Sn_4 supported on CH$_{3}$-passivated Si(111), every top-layer Si atom capped by a single CH$_{3}$ (lowest flat-lying form) was studied in r2SCAN+rVV10, where its shortest Sn-Sn internuclear distance in the cluster equals 2.82 angstrom, its closest contact with a surface H atom equals 3.20 angstrom, its Q$_{Bader}$ of the cluster equals 0.05 e, its net spin magnetization of the cluster by Hirshfeld partitioning equals 0.0 μ_B and its energy to detach the cluster from the support with its shape held frozen (positive if bound) equals 0.53 eV.
Within r2SCAN+rVV10, Sn cluster with 3 atoms on Pt(111) (lowest flat-lying form) (remark: the program warned about an electronic state) is found to have a shortest Sn-Sn internuclear distance in the cluster of 3.59 angstrom, a closest contact with a surface Pt atom of 2.60 angstrom, a Q$_{Bader}$ of the cluster of 2.25 e, a net spin magnetization of the cluster by Hirshfeld partitioning of 0.0 μ_B and an energy to detach the cluster from the support with its shape held frozen (positive if bound) of 13.24 eV.
Within r2SCAN+rVV10, a supported Sn_2 cluster on 1L PtSe$_{2}$ (1T polytype) (lowest heaped or upright form) is found to have a shortest Sn-Sn internuclear distance in the cluster of 2.77 angstrom, a closest contact with a surface Se atom of 2.85 angstrom, a Q$_{Bader}$ of the cluster of 0.53 e, a net spin magnetization of the cluster by Hirshfeld partitioning of 1.7 μ_B and an energy to detach the cluster from the support with its shape held frozen (positive if bound) of 0.91 eV.
a 4-atom Sn cluster supported on H-covered Ru(0001) (one full layer of H, all in fcc hollows) (lowest flat-lying form) was studied in r2SCAN+rVV10, where its shortest Sn-Sn internuclear distance in the cluster equals 3.08 angstrom, its closest contact with a surface Ru atom equals 2.67 angstrom, its Q$_{Bader}$ of the cluster equals 1.44 e, its net spin magnetization of the cluster by Hirshfeld partitioning equals 0.0 μ_B and its energy to detach the cluster from the support with its shape held frozen (positive if bound) equals 6.28 eV.
the Sn_5 cluster on H-terminated 4H-SiC(0001) (one H per top-layer Si atom) (lowest heaped or upright form) was studied in r2SCAN+rVV10, where its shortest Sn-Sn internuclear distance in the cluster equals 2.81 angstrom, its closest contact with a surface H atom equals 2.86 angstrom, its Q$_{Bader}$ of the cluster equals 0.06 e, its net spin magnetization of the cluster by Hirshfeld partitioning equals 0.0 μ_B and its energy to detach the cluster from the support with its shape held frozen (positive if bound) equals 0.49 eV.